r2SCAN gives CaMg₄ (I4/m) a free-carrier plasma frequency of 5.41 eV, a √⟨v_F²⟩ of 8.06 ×10⁵ m/s, a resistivity–mean free path product (ρλ) of 14.3 ×10⁻¹⁶ Ω m², an ω_p,min of 4.96 eV, a maximum plasma frequency of 5.62 eV and a ρ × λ (best axis) of 13.5 ×10⁻¹⁶ Ω m².
r2SCAN gives TiVCo₂ (P4/mmm) a free-carrier plasma frequency of 3.68 eV, a √⟨v_F²⟩ of 2.93 ×10⁵ m/s, a resistivity–mean free path product (ρλ) of 12.3 ×10⁻¹⁶ Ω m², an ω_p,min of 3.63 eV, a maximum plasma frequency of 3.71 eV and a ρ × λ (best axis) of 12.2 ×10⁻¹⁶ Ω m².
r2SCAN predicts that Sc₂Pd₁₂Ge₇ (P6̄) has a free-carrier plasma frequency of 2.32 eV, a √⟨v_F²⟩ of 3.39 ×10⁵ m/s, a resistivity–mean free path product (ρλ) of 32.7 ×10⁻¹⁶ Ω m², an ω_p,min of 2.16 eV, a maximum plasma frequency of 2.61 eV and a ρ × λ (best axis) of 28.3 ×10⁻¹⁶ Ω m².
r2SCAN predicts that BaYPd₁₀ (Pmmm) has a free-carrier plasma frequency of 3.74 eV, a √⟨v_F²⟩ of 3.20 ×10⁵ m/s, a resistivity–mean free path product (ρλ) of 12.7 ×10⁻¹⁶ Ω m², an ω_p,min of 2.83 eV, a maximum plasma frequency of 4.61 eV and a ρ × λ (best axis) of 8.31 ×10⁻¹⁶ Ω m².
r2SCAN gives Ag₂Zn₃Al (C2/m) a free-carrier plasma frequency of 6.63 eV, a √⟨v_F²⟩ of 9.85 ×10⁵ m/s, a resistivity–mean free path product (ρλ) of 11.9 ×10⁻¹⁶ Ω m², an ω_p,min of 6.06 eV, a maximum plasma frequency of 7.03 eV and a ρ × λ (best axis) of 9.84 ×10⁻¹⁶ Ω m².
r2SCAN gives Pd₈Si₂Sb (C2/m) a free-carrier plasma frequency of 4.96 eV, a √⟨v_F²⟩ of 6.00 ×10⁵ m/s, a resistivity–mean free path product (ρλ) of 13.0 ×10⁻¹⁶ Ω m², an ω_p,min of 4.16 eV, a maximum plasma frequency of 5.35 eV and a ρ × λ (best axis) of 11.4 ×10⁻¹⁶ Ω m².
r2SCAN predicts that Tl₂Mn₂CrS₆ (C2/m) has a free-carrier plasma frequency of 1.94 eV, a √⟨v_F²⟩ of 2.85 ×10⁵ m/s, a resistivity–mean free path product (ρλ) of 41.6 ×10⁻¹⁶ Ω m², an ω_p,min of 1.25 eV, a maximum plasma frequency of 2.81 eV and a ρ × λ (best axis) of 22.7 ×10⁻¹⁶ Ω m².
r2SCAN predicts that Mg₅Pt₆Au (Immm) has a free-carrier plasma frequency of 5.81 eV, a √⟨v_F²⟩ of 8.78 ×10⁵ m/s, a resistivity–mean free path product (ρλ) of 13.4 ×10⁻¹⁶ Ω m², an ω_p,min of 5.36 eV, a maximum plasma frequency of 6.45 eV and a ρ × λ (best axis) of 11.2 ×10⁻¹⁶ Ω m².
r2SCAN predicts that La3Ni (Pnma) has a free-carrier plasma frequency of 2.22 eV, a √⟨v_F²⟩ of 2.55 ×10⁵ m/s, a resistivity–mean free path product (ρλ) of 27.4 ×10⁻¹⁶ Ω m², an ω_p,min of 2.12 eV, a maximum plasma frequency of 2.34 eV and a ρ × λ (best axis) of 25.7 ×10⁻¹⁶ Ω m².
r2SCAN predicts that ScHfIn₂ (P4/mmm) has a free-carrier plasma frequency of 4.14 eV, a √⟨v_F²⟩ of 5.24 ×10⁵ m/s, a resistivity–mean free path product (ρλ) of 16.0 ×10⁻¹⁶ Ω m², an ω_p,min of 2.41 eV, a maximum plasma frequency of 4.78 eV and a ρ × λ (best axis) of 12.3 ×10⁻¹⁶ Ω m².
r2SCAN+U+rVV10 gives Cs₄CuSb₂Br₁₂ (C2/m) a free-carrier plasma frequency of 1.09 eV, a √⟨v_F²⟩ of 3.28 ×10⁵ m/s, a resistivity–mean free path product (ρλ) of 144 ×10⁻¹⁶ Ω m², an ω_p,min of 0.57 eV, a maximum plasma frequency of 1.70 eV and a ρ × λ (best axis) of 61.1 ×10⁻¹⁶ Ω m².
r2SCAN gives ZrFe₄P₂ (P4₂/mnm) a free-carrier plasma frequency of 3.09 eV, a √⟨v_F²⟩ of 2.91 ×10⁵ m/s, a resistivity–mean free path product (ρλ) of 17.0 ×10⁻¹⁶ Ω m², an ω_p,min of 2.88 eV, a maximum plasma frequency of 3.49 eV and a ρ × λ (best axis) of 14.1 ×10⁻¹⁶ Ω m².
r2SCAN+U predicts that Mn₂ZrNbO₈ (Cmmm) has a free-carrier plasma frequency of 2.22 eV, a √⟨v_F²⟩ of 3.76 ×10⁵ m/s, a resistivity–mean free path product (ρλ) of 38.0 ×10⁻¹⁶ Ω m², an ω_p,min of 0.33 eV, a maximum plasma frequency of 3.77 eV and a ρ × λ (best axis) of 13.2 ×10⁻¹⁶ Ω m².
r2SCAN predicts that Sc₂GeN (R3̄m) has a free-carrier plasma frequency of 4.03 eV, a √⟨v_F²⟩ of 6.06 ×10⁵ m/s, a resistivity–mean free path product (ρλ) of 19.6 ×10⁻¹⁶ Ω m², an ω_p,min of 2.18 eV, a maximum plasma frequency of 4.69 eV and a ρ × λ (best axis) of 15.0 ×10⁻¹⁶ Ω m².
r2SCAN gives Ti₃RhAl₂C (Fd3̄m) a free-carrier plasma frequency of 1.49 eV, a √⟨v_F²⟩ of 1.49 ×10⁵ m/s and a resistivity–mean free path product (ρλ) of 38.0 ×10⁻¹⁶ Ω m².
r2SCAN predicts that La₂Co₂Sn₂C (C2/m) has a free-carrier plasma frequency of 3.20 eV, a √⟨v_F²⟩ of 3.77 ×10⁵ m/s, a resistivity–mean free path product (ρλ) of 19.2 ×10⁻¹⁶ Ω m², an ω_p,min of 2.57 eV, a maximum plasma frequency of 3.51 eV and a ρ × λ (best axis) of 16.5 ×10⁻¹⁶ Ω m².